{"compound": "ScF3(100) at its fivefold site", "system": "reaction Sc* + 3 F* + 2 pyridine(g) → Sc vacancy + ScF3(py)2(g) (py = pyridine) at a top Sc atom (originally bonded to 5 F), 1.62 nm² cell", "method": "RPBE//r²SCAN+rVV10", "remark": "not checked against measurements; the vacancy's form may be peculiar to r2SCAN+rVV10", "overall reaction energy per atom removed [eV]": 2.77}
{"compound": "gaseous TiCp(NH2)⁺", "system": "cation of: amido(cyclopentadienyl)titanium", "method": "ωB97M-V//ωB97X-D3(BJ)", "lowest-energy spin multiplicity": 2}
{"compound": "a-GaZnO (Ga:Zn = 1:5)", "system": "Zn atom (bonded to 5 O; 3.73 Å from the defect) at an O vacancy (charge 0; the missing O was bonded to 1 Ga and 2 Zn; nearest metals Ga at 1.6 Å, Zn at 1.7 Å, Zn at 2.4 Å, Zn at 2.8 Å and Zn at 2.8 Å)", "method": "r²SCAN", "remark": "such values missed their lab check; a learned potential made the glass", "nuclear quadrupole coupling constant C_Q of ⁶⁷Zn [MHz]": 19.0, "asymmetry parameter of the nuclear quadrupole interaction": 0.61}
{"compound": "gas-phase reaction Al(CH3)3 + Si(OCH3)(OSiH3)3 → Al(CH3O)(CH3)2 + Si(CH3)(OSiH3)3", "system": "second reactant: a molecular model of a methoxy group; surface modeled: silica", "method": "ωB97X-D3(BJ)", "ΔS_rxn at 298 K and 1 bar [J/(mol K)]": -14.8, "vibrational zero-point term in ΔrH [kJ/mol]": 4.6}
{"compound": "Si-centred dangling bond with mixed Si₂Ge back-bonding in HfO2/SiO2/Si0.5Ge0.5(001) strained to Si", "system": "0.6 Å into the Si0.5Ge0.5 from interface 4, the lower (001) face of Si0.5Ge0.5 against SiO2", "method": "TASK", "remark": "one site in one model; one charge is only metastable; the same calculation in HSE06 failed its lab check on Si and SiC", "(+1/0) charge transition level above the VBM of Si0.5Ge0.5 [eV]": -0.55}
{"compound": "amorphous SiO2 with 4.1 OH per nm²", "system": "band of the bend of OH bonded to Si (the highest in wavenumber of 3 such; one mode per cell) at the reacting site before the step O-H* + SiMe3Cl → O-SiMe3* + HCl, 1.5 nm² cell", "method": "rev-vdW-DF2", "remark": "such values missed their lab check in r2SCAN+rVV10; one small patch, and a learned potential made the glass", "harmonic vibrational frequency [cm^-1]": 1077}
{"compound": "a-InZnO (In:Zn = 2:1)", "system": "metal with a share of the trapped electrons at an O vacancy (charge 0)", "method": "LAK on r²SCAN geometries", "remark": "such values missed their lab check, which had only other elements; a learned potential made the glass; some sites may ionize in a larger cell", "mean absolute ¹¹⁵In NQCC (C_Q) for 7 sites occupied by In [MHz]": 202, "¹¹⁵In quadrupole coupling e²qQ/h (C_Q), smallest magnitude among 7 sites occupied by In [MHz]": 140, "upper end of the range of ¹¹⁵In C_Q magnitudes at 7 indium sites [MHz]": 251, "1σ spread in the magnitude of C_Q(¹¹⁵In) across 7 In sites [MHz]": 42}
{"compound": "reactant complex of the gas-phase abstraction Co(tmeda)Cl2 + H → Co(CH3N(CH2)CH2CH2N(CH3)CH3)Cl2 + H2", "system": "triplet; tmeda: tetramethylethylenediamine", "method": "PBE0-D3(BJ)//ωB97X-D3(BJ)", "remark": "not checked against measurements", "H(298 K) − ΣH(free reactants, 298 K) [kJ/mol]": -82.1}
{"compound": "the reaction Ni(CH3N(CH3)CH2C(CH3)O)(dmap)* → Ni(dmap)* + CH3N(CH3)CH2C(CH3)O* on Al/Ni-terminated NiAl(110)", "system": "dmap: 1-dimethylamino-2-propoxide", "method": "r²SCAN+rVV10//rev-vdW-DF2", "remark": "this method puts whole depositions too far uphill", "ΔE_rxn (species adsorbed separately) [eV]": -0.07}
{"compound": "MoO2Cl2 adsorbed at a hydroxylated β-Ga2O3(010) surface with 5.8 singly coordinated and 5.8 bridging OH per nm²", "system": "coverage 0.73 per nm², intact", "method": "RPBE-D3//r²SCAN+rVV10", "remark": "not checked against measurements", "ΔE_ads (negative means binding) [eV]": -1.26}
{"compound": "reaction 3 RhCp(CO)2(g) + 4/3 Si3H8(g) → Rh3Si4(s) + 3 CpH(g) + 6 CO(g) + 23/6 H2(g)", "method": "CCSD(T) with measured sublimation enthalpies and rev-vdW-DF2's formation energy of the solid", "enthalpy change of the reaction at 298 K [eV]": -4.16}
{"compound": "one Au atom on free-standing monolayer 1H-WSe2 with two Se vacancies, one in each face and as close as they can be", "method": "HSE06+rVV10 on r²SCAN+rVV10 geometries", "remark": "not checked against measurements", "cross-layer diffusion barrier starting at the landing site [eV]": 2.37}
{"compound": "uncovered W(110) substrate", "system": "one impact of a neutral 25 eV H atom, incident along the normal, aimed at a point 0.1 Å from the highest W atom, on a line that passes 0.10 Å from W at the top and 1.48 Å from W 2.1 Å below the top, slab at 0 K, at the moment of the greatest force on the projectile", "method": "r²SCAN", "remark": "not checked against measurements; one trajectory, not a mean; leaves out the loss to the electrons, which may be larger", "P.E. w.r.t. the resting slab and a non-interacting projectile [eV]": 24.71}
{"compound": "O at the Σ9 (221)[1-10] symmetric tilt boundary in face-centred cubic Rh", "system": "interstitial, 1.15 solute atoms per nm²", "method": "LAK + Landauer transport", "remark": "the same calculation in r2SCAN missed its lab check on pure metals' clean boundaries; may not be converged", "solute-induced increase in specific grain boundary resistance [fΩ m²]": 0.032, "area-normalized resistance [fΩ m²]": 0.429, "1 − T̄ (T̄ = mean electron transmission probability) [%]": 49.4, "ballistic Landauer conductance per unit area [×10¹⁵ S/m²]": 1.151}
{"compound": "amorphous InGaZnO4", "system": "Ga atom (bonded to 5 O; 3.80 Å from the defect) at interstitial H (charge -1; as H on metal; nearest metals Zn at 1.6 Å, Ga at 1.7 Å, Zn at 3.0 Å, Zn at 3.2 Å and Ga at 3.3 Å)", "method": "r²SCAN", "remark": "not checked against measurements; a learned potential made the glass; usually not the lowest form at this charge; without the cell's charged background, about 0.2 eV higher per unit of positive charge; with the core hole its sign may differ", "Ga 1s binding energy shift without final-state effects, relative to the Ga average in the defect-free film [eV]": 0.09, "defect-induced initial-state shift in the Ga 1s binding energy of the same atom [eV]": -0.04}
{"compound": "the gas-phase dissociative electron attachment e⁻ + AlH2(NMe2) → AlH(NMe2) + H⁻", "method": "CCSD(T)//ωB97X-D3(BJ)", "remark": "not checked against measurements", "thermodynamic energy threshold E_thr at 0 K [eV]": 2.93}
{"compound": "gaseous S2", "system": "name: disulfur", "method": "binary-encounter-Bethe (BEB) theory on Hartree-Fock orbitals with an ωB97M-V threshold", "remark": "not checked against measurements", "electron-impact total ionization cross section (TICS) at 70 eV [Å²]": 7.03, "electron-impact total ionization cross section (TICS) at 100 eV [Å²]": 6.56, "electron-impact total ionization cross section (TICS) at 200 eV [Å²]": 4.88, "electron-impact total ionization cross section (TICS) at 500 eV [Å²]": 2.72, "electron-impact total ionization cross section (TICS) at 1000 eV [Å²]": 1.61}
{"compound": "bare Co(0001)", "system": "Cl atom (in Cl4Mo; bonded to Mo, and to Co of the surface; one of 2 alike) of reacted MoCl5 (split into Cl4Mo (on Co) and Cl (on Co)), coverage 1.19 per nm²", "method": "RPBE ΔSCF on r²SCAN+rVV10 geometries", "remark": "its lab check passed, but had no case like this; other products may be lower", "Cl 2p3/2 core-level binding energy relative to EF (calibrated against one experimental peak) [eV]": 198.39}
{"compound": "zinc-blende InAs", "space_group": "F-43m", "system": "Si on As's site, charge -1, no free-carrier scattering, 1e20 defects/cm³", "method": "PBEsol (partly with r²SCAN force constants) + T-matrix and Boltzmann transport", "remark": "the same calculation in r2SCAN missed its lab check on dopants that give free carriers; the host's gap nearly or wholly closes in this functional", "LTC at 300 K with the defect modelled solely by its mass difference ΔM [W m⁻¹ K⁻¹]": 19.3}
{"compound": "Si(001)-2×1 with H termination", "system": "reaction SnCl2(g) + H* → SnHCl2* (insertion in a surface bond) at a surface Ge atom next to Ge, 2.36 nm² cell", "method": "r²SCAN+rVV10", "outward dipole change Δμ per cell (TS − initial surface) [e Å]": -0.51, "Hirshfeld atomic charge q of the Ge reaction center at the transition state [e]": 0.07, "Hirshfeld atomic charge q of the H reaction center at the transition state [e]": -0.11, "Hirshfeld atomic charge q of the Sn reaction center at the transition state [e]": 0.29, "change in the cell's outward dipole (with the products adsorbed, from the surface before the step) [e Å]": -0.53}
{"compound": "silicon", "system": "He at an interstitial site (He_i), in the lowest form on its migration path", "method": "r²SCAN", "remark": "this method missed its lab check", "principal value of the isotropic elastic dipole tensor, P, for q = 0 (positive = expansive) [eV]": 2.7}
{"compound": "model of the native oxide film on cobalt, wurtzite CoO(0001) with bridging OH at a surface density of 5.7 nm⁻²", "system": "MoCl5 adsorbed on a full inhibitor layer of acetylacetone (enol) (bound by Hacac + OH* → C5H7O2* + H2O; 2.8 per nm²), less one molecule per cell,, 1.40 nm² cell, gas at 10 Pa", "method": "transition-state theory on rev-vdW-DF2//r²SCAN+rVV10", "remark": "not checked against measurements; a surface atom is drawn up, over an unknown barrier; its electronic state is in doubt; this method nearly closes the oxide's gap; with estimated vibrations", "log10(equilibrium coverage) of the molecularly adsorbed species at 400 °C, as a fraction of sites and with reactions neglected": 0.0}
{"compound": "a single Au adatom on Ir(111)", "system": "unreacted with the surface", "method": "RPBE", "remark": "the same calculation in r2SCAN+rVV10 missed its lab check", "adatom binding energy Eb, free-atom reference (positive = bound) [eV]": 2.42}
{"compound": "Ti-doped Σ9 (114)[1-10] symmetric tilt grain boundary in bcc Mo", "system": "substituting for Mo 2.9 Å from the boundary plane, one solute atom per 0.84 nm²", "method": "r²SCAN", "remark": "this method missed its lab check", "solute segregation energy, referenced to a substitutional site in bulk Mo (negative values favour segregation) [eV]": 0.09}
{"compound": "HfO2/In-terminated InP(001)", "system": "P atom (bonded to 3 In at 2.51 to 2.54 Å; 2.0 Å into the InP from the interface) in a stack", "method": "r²SCAN ΔSCF on HSE06 geometries", "remark": "atoms' shifts narrowly missed their lab check; one small model of the interface", "P 2p core-electron binding energy shift (ΔCEBE), with the InP interior average set to zero [eV]": -0.42}
{"compound": "a-Al2O3/a-Si3N4 stack", "system": "mean line of the regular O atoms inside the amorphous Al2O3 in a stack", "method": "HSE06 ΔSCF", "remark": "one small model of the interface", "O 1s core-electron binding energy (CEBE) relative to Ev of amorphous Si3N4, after one-point calibration to experiment [eV]": 530.88}
{"compound": "reaction SiCH3* → CH3* + Si* on Si-terminated C54-TiSi2(111)", "method": "harmonic transition-state theory on r²SCAN+rVV10//rev-vdW-DF2", "remark": "the same calculation in rev-vdW-DF2 missed its lab check on barriers; the surface itself rearranges", "log10(k1/s⁻¹), forward step, T = 200 °C": -2.0, "log10(k1/s⁻¹), forward step, T = 300 °C": 0.6, "log10(k1/s⁻¹), forward step, T = 400 °C": 2.4, "log10(k_rev/s⁻¹) at 300 °C, per site at unit coverages": 3.4}
{"compound": "gas-phase dissociative electron attachment e⁻ + B(OEt)2 → B(OEt) + OEt⁻", "method": "PBE0-D3(BJ)//ωB97X-D3(BJ)", "remark": "not checked against measurements", "thermodynamic energy threshold E_thr at 0 K [eV]": 2.21}
{"compound": "hydrogenated amorphous carbon (a-C:H, 36 at.% H, C96H54 cell)", "system": "one Xe atom", "method": "transition-state theory on r²SCAN+rVV10", "remark": "not checked against measurements; the glass is a bond-switching model; uncertain by an order of magnitude or more; a real film may be far more permeable; in some cells the gas is partly an ion, which semilocal DFT favours", "dilute-gas permeability at 25 °C (log10 of the value in mol/(m s Pa), median of 5 cells)": -86.0, "dilute-gas permeability at 200 °C (log10 of the value in mol/(m s Pa), median of 5 cells)": -59.5, "dilute-gas permeability at 400 °C (log10 of the value in mol/(m s Pa), median of 5 cells)": -46.1}
{"compound": "an isolated pair of neutral Y and Hg atoms", "system": "lowest electronic state found, relative to the separate atoms", "method": "scalar-relativistic CCSD(T)", "remark": "not checked against measurements; less sure, as one determinant describes the pair poorly", "interaction energy at a separation of 2.2 Å [eV]": 2.927, "interaction energy at a separation of 2.6 Å [eV]": 0.476}
{"compound": "amorphous indium gallium zinc oxide with an atomic ratio of In:Ga:Zn = 1:3:6", "system": "In atom (bonded to 6 O at 2.08 to 2.35 Å), defect-free, quenched sample 1", "method": "LAK on r²SCAN geometries", "remark": "such values missed their lab check, which had only other elements; a learned potential made the glass", "¹¹⁵In quadrupolar coupling constant C_Q [MHz]": -101}
{"compound": "phosphorus-doped 2H-WS2 (P63/mmc) at a doping concentration of 2.3×10²¹ cm⁻³ (6.25% of S sites)", "system": "bulk layered crystal, periodic array of neutral dopants, at the undoped r2SCAN+rVV10 lattice, no spin-orbit coupling", "method": "r²SCAN on r²SCAN+rVV10 geometries", "remark": "not checked against measurements", "Ev(doped) − Ev(undoped) for the lowest sublevel of the split edge [eV]": -0.808, "VBM spectral weight (lowest split component) [%]": 11, "doping-induced shift of the second-lowest sublevel of the split valence band edge [eV]": 0.273, "spectral weight in the next-to-lowest level arising from valence band edge splitting [%]": 88}